{"formula": "tetragonal Ba-Mg-Ag compound BaMgAg(100) surface", "sg": "I4/mmm", "case": "thickness t = 4.7 Å", "xc": "PET-OMAD-S (machine-learned potential)", "γ_surf [J/m²]": 0.47}
{"formula": "monoclinic rubidium ozonide (RbO3)", "sg": "P21/c", "case": "(001) surface, thickness t = 3.7 Å", "xc": "SevenNet-0 (machine-learned potential)", "γ_surf [J/m²]": 0.11}
{"formula": "AlB2-type hafnium diboride(10-11) surface", "sg": "P6/mmm", "case": "thickness t = 10.6 Å", "xc": "DFT (r2SCAN)", "γ_surf [J/m²]": 3.07}
{"formula": "wolframite-type FeMoO4", "sg": "P2/c", "case": "(001) surface, 4.9 Å film", "xc": "PET-OMat-S (machine-learned potential)", "remark": "doubtful", "γ_surf [J/m²]": 0.48}
{"formula": "monoclinic gold tin antimonide AuSn3Sb(100) surface", "sg": "P21/c", "case": "thickness t = 9.6 Å", "xc": "MS-B86bl", "remark": "doubtful: it includes the strain energy of another functional's geometry", "γ_surf [J/m²]": 0.28}
{"formula": "FePt3Ni4", "sg": "Immm", "case": "(010) surface, 3.7 Å film", "xc": "DFT (LDA)", "remark": "doubtful: it includes the strain energy of another functional's geometry", "γ_surf [J/m²]": 2.93}
{"formula": "trigonal HgGeS(11-20) surface", "sg": "P3m1", "case": "thickness t = 8.9 Å", "xc": "r2SCAN+SOC", "remark": "doubtful: it includes the strain energy of another functional's geometry", "γ_surf [J/m²]": 0.19}
{"formula": "rhombohedral HgGa4Sb4Te(11-20) surface", "sg": "R3m", "case": "thickness t = 8.7 Å", "xc": "hybrid DFT (HSE06)", "γ_surf [J/m²]": 0.41}
{"formula": "orthorhombic Co-Pd compound Co4Pd3(100) surface", "sg": "Immm", "case": "thickness t = 3.9 Å", "xc": "MEAM (force field)", "γ_surf [J/m²]": 1.96}
{"formula": "CeRh2Ge2", "sg": "I4/mmm", "case": "(100) surface, 4.1 Å film", "xc": "SevenNet-0 (machine-learned potential)", "γ_surf [J/m²]": 1.13}
{"formula": "rhombohedral Ti2V2C3N(11-20) surface", "sg": "R-3m", "case": "thickness t = 4.4 Å", "xc": "DFT (r2SCAN)", "γ_surf [J/m²]": 3.48}
{"formula": "tetragonal thulium iron silicide TmFe2Si2(100) surface", "sg": "I4/mmm", "case": "thickness t = 3.9 Å", "xc": "MACE-MPA-0 (machine-learned potential)", "γ_surf [J/m²]": 1.98}